First-principles data

1. ordered CdS0.2Se0.4Te0.4 (space group R3m), uniaxial strain ∥ [0001]: +0.5%: PBE atomic volume 31.6 Å3/atom
2. HfZr2S6 (space group P-3m1), -3% equibiaxial strain in (0001): rev-vdW-DF2 atomic volume 19.1 Å3/atom